Simulation summary

Calculations on a neutral Pt antisite on the Zr site (PtZr) in Zr₃Ti₂Pt₃ [P6₃/mcm] (32-atom simulation cell, with respect to the elemental phases) with r²SCAN+D3(BJ)-ATM yield a formation energy of 0.37 eV.
With BEEF-vdW, we obtain for IrRhCo2Al4 [P4/mmm] a formation energy of -0.80 eV/atom.
With r2SCAN, we obtain for CdHgZnS₃ [C2] an electron effective mass of 0.22 m_e.
With r²SCAN-L, we obtain for a Cr substitutional on Zr (CrZr) in cubic barium zirconium oxide [Pm-3m] (1 of 8 replaced) a net spin moment of the cell of 2 μB and a largest spin moment on one atom of 2.017 μB.